[r2SCAN meta-GGA] Ac₂ZnRhO₆ [P2₁/c]: effective mass of holes at 9° to the ab-plane normal = 4.1 mₑ, hole effective mass along the b axis = 8.1 mₑ, hole effective mass m_h* at 9° from [100] = 13 mₑ
[r2SCAN+U] Li₄BiNiO₆ [C2]: average spin moment per Ni atom including induced moments = 1 Bohr magnetons
[r2SCAN meta-GGA] TaVW [Imma]: Ta 5d electron count per atom (filled states) = 3.9, occupied Ta 5d band centre relative to E_F = -2.11 eV, V 3d electron count per atom (filled states) = 3.9, occupied V 3d band centre relative to E_F = -1.81 eV, W 5d electron count per atom (filled states) = 5.1, occupied W 5d band centre relative to E_F = -2.65 eV
[r2SCAN+rVV10] BaSn₂S₃ [P2₁/m]: band center ε_3p − E_VBM of occupied S states = -2.64 eV